3C-SiC [F-43m], O on C's site next to a vacancy of Si, 3C polytype, charge -1, spin 1/2, about Cs symmetry, nucleus: C with 4 Si at 1.88 to 1.91 Å, 2.94 Å from the atom with the most spin, mean of 2 alike
functional: PBEsol on HSE06 geometries
remark: not a gapped ground state in this method
A_iso(¹³C): 13.6 MHz
axial component b of the carbon-13 hyperfine tensor (A∥ = a + 2b): 3.98 MHz
Voronoi spin population of the atom: 0.037 electrons